Simulation summary

r2SCAN+rVV10 run on In₃GaAs₃Sb (#160), neutral Ga monovacancy (V_Ga), 32-atom supercell finished: calculated occupied-unoccupied gap = 0.000 eV
HSE run on Ca2Mg2CuP3 (P63/mmc), neutral Mg-on-Cu antisite, 48-atom cell finished: calculated occupied-unoccupied gap = 0.000 eV
MS1 run on Ag₂GeSiTe₄ (#42), substitutional Au impurity at the Ge site (Au_Ge), 1 in every 4 substituted finished: calculated occupied-unoccupied gap = 0.000 eV
HSE run on silicon-III, substitutional Ge (Ge_Si), 1 in every 64 substituted (remark: doubtful) finished: calculated occupied-unoccupied gap = 0.102 eV
DD-RSH-CAM run on Sr₂AlBiO₆ (#14) finished: calculated occupied-unoccupied gap = 3.834 eV
DFT-LDA run on RbSnBi (#186), neutral Sn monovacancy (V_Sn), 24-atom supercell finished: calculated occupied-unoccupied gap = 0.000 eV
revTPSS run on ordered Ta₀.₅Nb₀.₅As (#44), neutral Ta-on-Nb antisite (Ta_Nb), 36-atom simulation cell, -2.4% equibiaxial strain parallel to (001), a {001} plane of the underlying tetragonal lattice finished: calculated occupied-unoccupied gap = 0.000 eV
HSE run on hexagonal tungsten disilicide (#180), substitutional Li impurity at the W site (Li_W), 1 in every 9 substituted finished: calculated occupied-unoccupied gap = 0.000 eV
HISS run on copper sulfate (CuSO₄), 2D form finished: calculated occupied-unoccupied gap = 4.552 eV, maximum atom-resolved spin moment = 0.789 μB
GGA-PBEsol run on ordered In₀.₁₂₅Ga₀.₈₇₅Sb (#25), neutral In-on-Ga antisite (In_Ga) (site 3 of 5), 32-atom supercell finished: calculated occupied-unoccupied gap = 0.000 eV
mBEEF run on skutterudite rhodium triarsenide, substitutional Co impurity at the Rh site (Co_Rh), 1 in every 8 substituted finished: calculated occupied-unoccupied gap = 0.000 eV
HSE run on In₃AlAs₂Sb₂ (#8), substitutional Ge impurity at the Sb site (Ge_Sb) (site 1 of 4), 1 in every 8 substituted finished: calculated occupied-unoccupied gap = 0.000 eV
DD-RSH-CAM run on RbB₂NbO₆ (#31), substitutional Mo impurity at the Nb site (Mo_Nb), 1 in every 4 substituted finished: calculated occupied-unoccupied gap = 4.566 eV, total magnetic moment per cell = 1 μB, maximum atom-resolved spin moment = 0.934 μB
DFT-LDA run on 1T-platinum disulfide (#164), substitutional Bi impurity at the S site (Bi_S), 1 in every 18 substituted finished: calculated occupied-unoccupied gap = 0.000 eV
HSE run on Pb₈O₁₅Br (#44) finished: calculated occupied-unoccupied gap = 0.000 eV
DD-r2SCANH run on Cs₂SnBr₂Cl₄ (#139) finished: calculated occupied-unoccupied gap = 4.972 eV